r2SCAN predicts that Pb$_3$MgSnTe$_5$ (R3m, No. 160) (remark: without LO-TO splitting) has a highest-frequency Γ mode without LO–TO splitting of 199 1/cm.